P5Sc4Zr (P63/mmc, No. 194), spin-orbit: if heavy by linear response in r2SCAN -> electron-phonon coupling strength from r²SCAN with any correction for spin-orbit interaction 0.77